Re_3 supported on hydroxylated α-Al2O3 (0001) with 15.3 bridging OH/nm², lowest heaped or upright form / r²SCAN+rVV10 / shortest Re-Re distance within the cluster: 2.16 Å / shortest distance to a surface O atom: 2.09 Å / net Bader charge on the cluster: -0.01 e / net Hirshfeld spin moment on the cluster: 1.1 μB / adhesion energy against the free cluster frozen in this shape (positive if bound): 2.81 eV